First-principles data

* zinc-blende AlAs in F-43m, no. 216, Mg-on-Al substitution, charge -1: r2SCAN distance from Mg to As (the 4 nearest As) 2.55 Å, stretching force constant between Mg and As (the 4 nearest As) 4.7 eV/Å²